Computed values

Formula & Space group & Functional & Result \\
\hline
ErPtGa & Pnma & r²SCAN & colour CIELAB (L*) 74; colour CIELAB (a*) 1; colour CIELAB (b*) 7; colour CIELAB (C*) 7 \\
MgCr$_3$Am$_4$O$_{12}$ & P$\bar{1}$ & r²SCAN+U & magnetisation 1.33 T; spin polarisation at Fermi level 100 % \\
YCu$_2$InO$_4$ & P$\bar{3}$m1 & r²SCAN & electron mass (in the ab plane) 0.42 m_e; electron mass (along c) 1.4 m_e \\
C$_{13}$H$_{15}$N$_2$O$_5$PS & P$\bar{1}$ & HSE & theoretical band gap 3.95 eV \\
CoPd$_{12}$Zn$_3$ & P4/mmm & r²SCAN & volume 14.4 Å³/atom \\
bayerite Al(OH)$_3$ & - & r²SCAN + spin-orbit coupling & valence spin splitting 0.00 meV; valence spin splitting coefficient α 0.00 eV Å; conduction spin splitting 0.00 meV; conduction spin splitting coefficient α 0.00 eV Å \\
Sr$_{11}$InP$_9$ & Iba2 & r²SCAN+rVV10 & electron mass (along b) 1.1 m_e; electron mass (along c) 1.5 m_e; electron mass (along a) 15 m_e \\
Sc$_2$Rh$_4$GaSn & R$\bar{3}$m & r²SCAN & nearest neighbours (Sc–Rh) 2.64 Å; nearest neighbours (Rh–Ga) 2.68 Å; nearest neighbours (Rh–Sn) 2.74 Å \\
Ag2NiScF7 & Imm2 & r²SCAN+U & mean spins with what they induce (Ni) 2 μB \\
RbCeTa$_2$O$_7$ & P4/mmm & r²SCAN+U & energy above hull 28 meV/atom; density 6.91 g/cm³ \\
Ta$_8$Nb$_2$Al & P$\bar{1}$ & r²SCAN & bulk modulus 188 GPa \\
HfNb$_2$Zn & P4/mmm & r²SCAN & permittivity at 633 nm (ε1) -3.0; permittivity at 633 nm (ε2) 26 \\